DFT results

Cu (space group Fm-3m), adsorbed atomic O on the (111) surface, unreconstructed, with the A step (close-packed, with a square microfacet), on the vicinal (557) surface with terraces 12.4 Å wide, one O per 7.6 Å of step, with O at the step, in an hcp hollow, bonded to 2 Cu of the step's edge and 1 Cu of the terrace / GGA-PBEsol (remark: not checked against measurements) / E − E(most stable terrace site): -0.21 eV